Simulation summary

1. SrSnO3 in Cmcm: r²SCAN ΔEf -2.42 eV/atom
2. trigonal Cd₂BiAsS₆ in P3̄1c: PBE ΔEf -0.21 eV/atom
3. monoclinic Ga₂AlAs₃ in Cm: MS2 (remark: doubtful: it includes the strain energy of another functional's geometry) ΔEf -0.43 eV/atom
4. W3MoS8 in P-6m2: PET-OMat-S (machine-learned potential) (remark: doubtful: it includes the strain energy of another functional's geometry) ΔEf -0.81 eV/atom
5. rhombohedral GaAlSb₂ in R3m: PBE ΔEf -0.17 eV/atom
6. KNaPdH4 in I-4m2: PET-OMAD-S (machine-learned potential) ΔEf -0.27 eV/atom
7. tetragonal LiAgCl₂ in I4₁/amd: rev-vdW-DF2 (remark: doubtful: it includes the strain energy of another functional's geometry) ΔEf -1.25 eV/atom
8. orthorhombic In₂GaNAs₂ in Imm2: LDA ΔEf -0.17 eV/atom
9. orthorhombic TlCuO in Cmcm: PBE (remark: doubtful: it relaxed to a cell whose proportions differ from the given one's by over 8%) ΔEf -0.49 eV/atom
10. orthorhombic Nb₂F in Fmmm: PET-MAD-S 1.6 (machine-learned potential) ΔEf -1.17 eV/atom
11. monoclinic Sc₄PO₄Cl in C2/m: SevenNet-l3i5 (machine-learned potential) ΔEf -2.86 eV/atom
12. cubic Sr₂NiWO₆ in Fm3̄m: r²SCAN ΔEf -2.65 eV/atom
13. tetragonal PbAl₂HfO₆ in I4̄2m: SevenNet-l3i5 (machine-learned potential) ΔEf -2.56 eV/atom
14. orthorhombic Cd₃BeZnSeTe₄ in C222: PBE ΔEf -0.44 eV/atom
15. hexagonal LiZnC₁₂ in P6/mmm: PET-MAD-S 1.6 (machine-learned potential) ΔEf -0.01 eV/atom
16. orthorhombic AuNi₃ in Pmmm: revTPSS (remark: doubtful: it includes the strain energy of another functional's geometry) ΔEf 0.10 eV/atom
17. willemite-II Si₃N₄ in I4̄3d: vdW-DF ΔEf -1.06 eV/atom; vs measured: Si3N4 (phase not stated): formation enthalpy = -787.8 kJ/mol (298.15 K)
18. trigonal Re₂SSe₂Te in P3m1: LDA (remark: doubtful: it includes the strain energy of another functional's geometry) ΔEf -0.12 eV/atom
19. WMoN2 in P3m1: rev-vdW-DF2 (remark: doubtful: it includes the strain energy of another functional's geometry) ΔEf -0.50 eV/atom
20. rhombohedral MoCo₃GeSi₃ in R3: MACE-MPA-0 (machine-learned potential) ΔEf -0.40 eV/atom
21. monoclinic HfTi₂GeO₈ in P2/m: MACE-MPA-0+D3(BJ) (machine-learned potential) ΔEf -2.99 eV/atom
22. orthorhombic AlPS₄ in I222: PET-MAD-S 1.6+D3(BJ) (machine-learned potential) ΔEf -0.76 eV/atom
23. rhombohedral ZrSiC₂ in R3m: PET-MAD-S 1.6 (machine-learned potential) ΔEf -0.05 eV/atom
24. tetragonal FePd₃Ni₃Al in P4̄m2: SCAN (remark: doubtful: it includes the strain energy of another functional's geometry) ΔEf -0.35 eV/atom